Simulation summary

Formula, Space group, Theory, Remark, Lowest q = 0 optical phonon frequency ν_opt (minus sign if imaginary) [1/cm]
WPtCuZn, F-43m, DFT (PBEsol), -, 122.4
Fe2InB2, Cmmm, MACE-MPA-0 (machine-learned potential), not the ground state, 88.68
PbSiAs2, I-42d, PET-OMAD-S (machine-learned potential), -, 22.58
KAgTe, P-6m2, PET-OMAD-S (machine-learned potential), -, 53.22